DFT results

compound	space group	system	theory	result	measured
Cs₂AgFeF₆	Fm3̄m, No. 225	transition: Néel	r2SCAN+U fit to orders	Curie-Weiss temperature by the fit to orders -29 K; magnon bandwidth by the fit to orders 2 meV; magnon speed by the fit to orders 1.4 km/s	-
rutile-type vanadium(II) fluoride	-	transition: Néel	r2SCAN+U fit to orders	Curie-Weiss temperature by the fit to orders -21 K	Curie-Weiss temperature = -80 K (tetragonal)
CoMnF₆	P1̄, No. 2	transition: Curie	r2SCAN+U fit to orders	Curie-Weiss temperature by the fit to orders -427 K; magnon bandwidth by the fit to orders 53 meV	-
NiFe₂TiO₆	R3, No. 146	transition: Curie	r2SCAN+U fit to orders	Curie-Weiss temperature by the fit to orders -152 K; magnon bandwidth by the fit to orders 97 meV	-
TlCuMn₃S₄	Cmme, No. 67	transition: Néel	r2SCAN fit to orders	Curie-Weiss temperature by the fit to orders -2475 K; magnon bandwidth by the fit to orders 160 meV; magnon speed by the fit to orders 56.6 km/s	-
RbFeZnP₂	Cccm, No. 66	transition: Néel	r2SCAN fit to orders	Curie-Weiss temperature by the fit to orders -1328 K; magnon bandwidth by the fit to orders 414 meV; magnon speed by the fit to orders 163.9 km/s	-
Na2FeGaO4	R-3m	transition: Curie	r2SCAN+U fit to orders	Curie-Weiss temperature by the fit to orders 84 K	-
Cs4Fe4O7F2	P321	transition: Néel	r2SCAN fit to orders	Curie-Weiss temperature by the fit to orders -2025 K; magnon bandwidth by the fit to orders 209 meV; magnon speed by the fit to orders 57.2 km/s	-
cobalt orthosilicate	Fd3̄m, No. 227	transition: Curie	r2SCAN+U fit to orders	Curie-Weiss temperature by the fit to orders 59 K	Co2SiO4 (orthorhombic, Pnma): Curie-Weiss temperature = -65 K
RbMnF4	C2/m	transition: Curie	r2SCAN+U fit to orders	Curie-Weiss temperature by the fit to orders 150 K; magnon bandwidth by the fit to orders 37 meV; spin-wave stiffness by the fit to orders 22 meV Å²	RbMnF4 (P21/c): Curie-Weiss temperature = -14 K (powder, magnetic susceptibility)
SrFe₂S₄	I422, No. 97	transition: Néel	r2SCAN fit to orders	Curie-Weiss temperature by the fit to orders -2512 K; magnon bandwidth by the fit to orders 294 meV; magnon speed by the fit to orders 125.3 km/s	-
K₂CoPdF₆	P4/mmm, No. 123	-	r2SCAN+U fit to orders	Curie-Weiss temperature by the fit to orders -475 K; mean-field Néel temperature by the fit to orders 1126 K	-
TlFeCrF₆	I4̄m2, No. 119	transition: Curie	r2SCAN+U fit to orders	Curie-Weiss temperature by the fit to orders 91 K; magnon bandwidth by the fit to orders 29 meV; spin-wave stiffness by the fit to orders 36 meV Å²	-
Sr2LaOsO6	P21/c	transition: Néel	r2SCAN fit to orders	Curie-Weiss temperature by the fit to orders -193 K	-
Mn₃CrO₆	Ia3̄, No. 206	transition: Néel	r2SCAN fit to orders	Curie-Weiss temperature by the fit to orders -23 K	-
KCoF₄	Cmcm, No. 63	transition: Néel	r2SCAN+U fit to orders	Curie-Weiss temperature by the fit to orders -506 K; magnon bandwidth by the fit to orders 63 meV; magnon speed by the fit to orders 26.2 km/s	-
Fe₂F₅	C2, No. 5	transition: Curie	r2SCAN+U fit to orders	Curie-Weiss temperature by the fit to orders -99 K; magnon bandwidth by the fit to orders 28 meV	-
CdFeF₆	C2, No. 5	transition: Curie	r2SCAN+U fit to orders	Curie-Weiss temperature by the fit to orders 36 K; magnon bandwidth by the fit to orders 6 meV; spin-wave stiffness by the fit to orders 26 meV Å²	-
CrSnO₄	I4₁md, No. 109	transition: Curie	r2SCAN+U fit to orders	Curie-Weiss temperature by the fit to orders 338 K; magnon bandwidth by the fit to orders 150 meV; spin-wave stiffness by the fit to orders 217 meV Å²	-
Mn3Fe2O2F8	P-421m	transition: Néel	r2SCAN fit to orders	Curie-Weiss temperature by the fit to orders -584 K	-
RbTlFe₂O₄	R3̄, No. 148	transition: Néel	r2SCAN+U fit to orders	Curie-Weiss temperature by the fit to orders -1353 K; magnon bandwidth by the fit to orders 132 meV; magnon speed by the fit to orders 44.9 km/s	-
Fe₂GaO₄	Imma, No. 74	transition: Néel	r2SCAN+U fit to orders	Curie-Weiss temperature by the fit to orders 80 K	-
double perovskite Ba₂CoMoO₆	-	transition: Néel	r2SCAN+U fit to orders	Curie-Weiss temperature by the fit to orders -39 K; magnon bandwidth by the fit to orders 6 meV	-
CsMn₂F₆	Imma, No. 74	transition: Curie	r2SCAN+U fit to orders	Curie-Weiss temperature by the fit to orders 305 K; magnon bandwidth by the fit to orders 92 meV	-
CsCoO₂	I4̄2d, No. 122	transition: Néel	r2SCAN+U fit to orders	Curie-Weiss temperature by the fit to orders -1249 K; magnon bandwidth by the fit to orders 150 meV; magnon speed by the fit to orders 51.8 km/s	-
K₂HgPdF₆	P2₁/c, No. 14	transition: Néel	r2SCAN fit to orders	Curie-Weiss temperature by the fit to orders -155 K; magnon bandwidth by the fit to orders 30 meV; magnon speed by the fit to orders 19.7 km/s	-